Q: What does binary-encounter-Bethe (BEB) theory on G0W0 levels//ωB97X-D3(BJ) give for gaseous CoClBr2 (name: dibromochlorocobalt) (remark: not checked against measurements)?
A: The electron collisional ionisation rate coefficient in a Maxwellian plasma with kT_e = 2 eV is 3.3e-16 m³/s, the electron collisional ionisation rate coefficient in a Maxwellian plasma with kT_e = 3 eV is 3e-15 m³/s, the electron collisional ionisation rate coefficient in a Maxwellian plasma with kT_e = 5 eV is 2e-14 m³/s and the electron collisional ionisation rate coefficient in a Maxwellian plasma with kT_e = 10 eV is 1e-13 m³/s.

Task: estimate the binary-encounter-Bethe (BEB) theory on G0W0 levels//ωB97X-D3(BJ) result for gaseous Si(SiMe3)F3 (name: trifluoro(trimethylsilyl)silane) (remark: not checked against measurements).
Answer: electron collisional ionisation rate coefficient in a Maxwellian plasma with kT_e = 2 eV 2e-16 m³/s, electron collisional ionisation rate coefficient in a Maxwellian plasma with kT_e = 3 eV 2.1e-15 m³/s, electron collisional ionisation rate coefficient in a Maxwellian plasma with kT_e = 5 eV 1.7e-14 m³/s and electron collisional ionisation rate coefficient in a Maxwellian plasma with kT_e = 10 eV 1.1e-13 m³/s

Q: What does binary-encounter-Bethe (BEB) theory on G0W0 levels//ωB97X-D3(BJ) give for gaseous SiH2(OH) (name: dihydrido(hydroxo)silicon) (remark: not checked against measurements)?
A: The electron collisional ionisation rate coefficient in a Maxwellian plasma with kT_e = 2 eV is 2.4e-16 m³/s, the electron collisional ionisation rate coefficient in a Maxwellian plasma with kT_e = 3 eV is 1.6e-15 m³/s, the electron collisional ionisation rate coefficient in a Maxwellian plasma with kT_e = 5 eV is 9.3e-15 m³/s and the electron collisional ionisation rate coefficient in a Maxwellian plasma with kT_e = 10 eV is 4.5e-14 m³/s.

Q: What does binary-encounter-Bethe (BEB) theory on G0W0 levels//ωB97X-D3(BJ) give for gaseous CrBr (name: chromium monobromide) (remark: not checked against measurements)?
A: The electron collisional ionisation rate coefficient in a Maxwellian plasma with kT_e = 2 eV is 6.7e-16 m³/s, the electron collisional ionisation rate coefficient in a Maxwellian plasma with kT_e = 3 eV is 4.2e-15 m³/s, the electron collisional ionisation rate coefficient in a Maxwellian plasma with kT_e = 5 eV is 2.1e-14 m³/s and the electron collisional ionisation rate coefficient in a Maxwellian plasma with kT_e = 10 eV is 8.5e-14 m³/s.

Task: estimate the binary-encounter-Bethe (BEB) theory on Hartree-Fock orbitals with an ωB97M-V threshold result for gaseous WH2 (name: tungsten dihydride) (remark: not checked against measurements).
Answer: electron collisional ionisation rate coefficient in a Maxwellian plasma with kT_e = 2 eV 5.6e-16 m³/s and electron collisional ionisation rate coefficient in a Maxwellian plasma with kT_e = 3 eV 3.5e-15 m³/s

Q: What does binary-encounter-Bethe (BEB) theory on G0W0 levels//ωB97X-D3(BJ) give for gaseous SiH3Br (name: bromosilane) (remark: not checked against measurements)?
A: The electron collisional ionisation rate coefficient in a Maxwellian plasma with kT_e = 2 eV is 2.1e-16 m³/s, the electron collisional ionisation rate coefficient in a Maxwellian plasma with kT_e = 3 eV is 1.9e-15 m³/s, the electron collisional ionisation rate coefficient in a Maxwellian plasma with kT_e = 5 eV is 1.3e-14 m³/s and the electron collisional ionisation rate coefficient in a Maxwellian plasma with kT_e = 10 eV is 6.8e-14 m³/s.

Task: estimate the binary-encounter-Bethe (BEB) theory on G0W0 levels//ωB97X-D3(BJ) result for gaseous ZnEt(NHMe) (name: ethyl(methylamido)zinc) (remark: not checked against measurements).
Answer: electron collisional ionisation rate coefficient in a Maxwellian plasma with kT_e = 2 eV 5.2e-16 m³/s, electron collisional ionisation rate coefficient in a Maxwellian plasma with kT_e = 3 eV 3.6e-15 m³/s, electron collisional ionisation rate coefficient in a Maxwellian plasma with kT_e = 5 eV 2.1e-14 m³/s and electron collisional ionisation rate coefficient in a Maxwellian plasma with kT_e = 10 eV 1e-13 m³/s

Task: estimate the binary-encounter-Bethe (BEB) theory on G0W0 levels//ωB97X-D3(BJ) result for gaseous C2HCl3 (name: trichloroethylene) (remark: not checked against measurements).
Answer: electron collisional ionisation rate coefficient in a Maxwellian plasma with kT_e = 2 eV 2.9e-16 m³/s, electron collisional ionisation rate coefficient in a Maxwellian plasma with kT_e = 3 eV 2.6e-15 m³/s, electron collisional ionisation rate coefficient in a Maxwellian plasma with kT_e = 5 eV 1.8e-14 m³/s and electron collisional ionisation rate coefficient in a Maxwellian plasma with kT_e = 10 eV 9.7e-14 m³/s

Q: What does binary-encounter-Bethe (BEB) theory on G0W0 levels//ωB97X-D3(BJ) give for gaseous ZrH3Cl (name: chlorotrihydridozirconium) (remark: not checked against measurements)?
A: The electron collisional ionisation rate coefficient in a Maxwellian plasma with kT_e = 2 eV is 2.4e-16 m³/s, the electron collisional ionisation rate coefficient in a Maxwellian plasma with kT_e = 3 eV is 2.3e-15 m³/s, the electron collisional ionisation rate coefficient in a Maxwellian plasma with kT_e = 5 eV is 1.5e-14 m³/s and the electron collisional ionisation rate coefficient in a Maxwellian plasma with kT_e = 10 eV is 7.6e-14 m³/s.

Q: What does binary-encounter-Bethe (BEB) theory on G0W0 levels//ωB97X-D3(BJ) give for gaseous Bi(SH) (name: (sulfanyl)bismuth) (remark: not checked against measurements)?
A: The electron collisional ionisation rate coefficient in a Maxwellian plasma with kT_e = 2 eV is 9.6e-16 m³/s, the electron collisional ionisation rate coefficient in a Maxwellian plasma with kT_e = 3 eV is 5.5e-15 m³/s, the electron collisional ionisation rate coefficient in a Maxwellian plasma with kT_e = 5 eV is 2.6e-14 m³/s and the electron collisional ionisation rate coefficient in a Maxwellian plasma with kT_e = 10 eV is 9.9e-14 m³/s.

Task: estimate the binary-encounter-Bethe (BEB) theory on Hartree-Fock orbitals with an ωB97M-V threshold result for gaseous Sb(SMe)3 (name: tris(methanethiolato)antimony) (remark: not checked against measurements).
Answer: electron collisional ionisation rate coefficient in a Maxwellian plasma with kT_e = 2 eV 1.1e-15 m³/s, electron collisional ionisation rate coefficient in a Maxwellian plasma with kT_e = 3 eV 7.6e-15 m³/s, electron collisional ionisation rate coefficient in a Maxwellian plasma with kT_e = 5 eV 4.3e-14 m³/s and electron collisional ionisation rate coefficient in a Maxwellian plasma with kT_e = 10 eV 1.9e-13 m³/s

Task: estimate the binary-encounter-Bethe (BEB) theory on Hartree-Fock orbitals with an ωB97M-V threshold result for gaseous Zr(OMe)4(PH3) (name: tetramethoxo(phosphine)zirconium) (remark: not checked against measurements).
Answer: electron collisional ionisation rate coefficient in a Maxwellian plasma with kT_e = 2 eV 4.4e-16 m³/s, electron collisional ionisation rate coefficient in a Maxwellian plasma with kT_e = 3 eV 3.9e-15 m³/s, electron collisional ionisation rate coefficient in a Maxwellian plasma with kT_e = 5 eV 2.8e-14 m³/s and electron collisional ionisation rate coefficient in a Maxwellian plasma with kT_e = 10 eV 1.6e-13 m³/s

Task: estimate the binary-encounter-Bethe (BEB) theory on G0W0 levels//ωB97X-D3(BJ) result for gaseous AlCl(NMe2)2 (name: chlorobis(dimethylamido)aluminium) (remark: not checked against measurements).
Answer: electron collisional ionisation rate coefficient in a Maxwellian plasma with kT_e = 2 eV 6.8e-16 m³/s, electron collisional ionisation rate coefficient in a Maxwellian plasma with kT_e = 3 eV 5.1e-15 m³/s, electron collisional ionisation rate coefficient in a Maxwellian plasma with kT_e = 5 eV 3.2e-14 m³/s and electron collisional ionisation rate coefficient in a Maxwellian plasma with kT_e = 10 eV 1.6e-13 m³/s

Q: What does binary-encounter-Bethe (BEB) theory on G0W0 levels//ωB97X-D3(BJ) give for gaseous CCl3O (name: trichloromethoxy radical) (remark: not checked against measurements)?
A: The electron collisional ionisation rate coefficient in a Maxwellian plasma with kT_e = 2 eV is 1.6e-16 m³/s, the electron collisional ionisation rate coefficient in a Maxwellian plasma with kT_e = 3 eV is 1.8e-15 m³/s, the electron collisional ionisation rate coefficient in a Maxwellian plasma with kT_e = 5 eV is 1.4e-14 m³/s and the electron collisional ionisation rate coefficient in a Maxwellian plasma with kT_e = 10 eV is 8.1e-14 m³/s.

Q: What does binary-encounter-Bethe (BEB) theory on G0W0 levels//ωB97X-D3(BJ) give for gaseous Ti(OEt)4 (name: tetraethoxotitanium) (remark: not checked against measurements)?
A: The electron collisional ionisation rate coefficient in a Maxwellian plasma with kT_e = 2 eV is 6.6e-16 m³/s, the electron collisional ionisation rate coefficient in a Maxwellian plasma with kT_e = 3 eV is 5.8e-15 m³/s, the electron collisional ionisation rate coefficient in a Maxwellian plasma with kT_e = 5 eV is 4.1e-14 m³/s and the electron collisional ionisation rate coefficient in a Maxwellian plasma with kT_e = 10 eV is 2.3e-13 m³/s.

Task: estimate the binary-encounter-Bethe (BEB) theory on G0W0 levels//ωB97X-D3(BJ) result for gaseous IF5 (name: iodine pentafluoride) (remark: not checked against measurements).
Answer: electron collisional ionisation rate coefficient in a Maxwellian plasma with kT_e = 2 eV 2.3e-17 m³/s, electron collisional ionisation rate coefficient in a Maxwellian plasma with kT_e = 3 eV 4e-16 m³/s, electron collisional ionisation rate coefficient in a Maxwellian plasma with kT_e = 5 eV 4.7e-15 m³/s and electron collisional ionisation rate coefficient in a Maxwellian plasma with kT_e = 10 eV 3.9e-14 m³/s